Simulation summary

Crystal, System, Theory, Remark, Result
monoclinic (P21/c) ZrO2 with Ga on 3.12% of the cation sites and Ta on 3.12% of the cation sites, "stress-free, one quasi-random Zr30GaTaO64 cell", r²SCAN+rVV10, not checked against measurements, smallest pseudocubic lattice constant 5.117 angstrom; second-longest pseudocubic lattice parameter 5.206 angstrom; longest pseudocubic axis 5.294 angstrom
gaseous CHF2CN, name: difluoroacetonitrile, r²SCAN-D4//ωB97X-D3(BJ), this method's mean absolute error is over its lab check's limit, VIE 13.03 eV
reaction TiCl4* + Si* → TiCl3* + SiCl* on Si-terminated C54-TiSi2(111), -, rev-vdW-DF2, this method missed its lab check; the surface itself rearranges, barrier height from the separately adsorbed reactants 0.55 eV
a shorted capacitor of tetragonal (P4mm) PbZr0.5Ti0.5O3 (001) between SrO-ended SrRuO3(001) electrodes, "17 cation planes thick, ending in (Zr,Ti)O2, ordered alloy, cubic perovskite SrRuO3 strained to fit the film, abrupt single-domain model", PBEsol on r²SCAN+rVV10 geometries, "the same calculation in r2SCAN+rVV10 missed its lab check; sensitive to spin; a band edge is near the Fermi level in r2SCAN+rVV10, so carriers may spill into the film; includes any change in the interface's bonding", n-type SBH difference between polarization states (away from minus toward the electrode) 1.82 eV